Simulation summary

We ran GGA-PBEsol on Cs2PbSe3 in C2/m, monoclinic (at 3 GPa) and found that its theoretical band gap is 0.25 eV.
We ran DFT-LDA on AuInBr4 in R-3m and found that its theoretical band gap is 0.00 eV.